DFT results

CaCu2SiSe4 (I-42m), on the lattice of CaCu2SiS4; HSE06; lowest zone-centre optic mode frequency (negative when imaginary) -48.71 1/cm
calcium zirconium tin nitride (Ca₂ZrSnN₄) (P2/m), under 6 GPa; HSE06; average volume per atom 12.7 Å^3/atom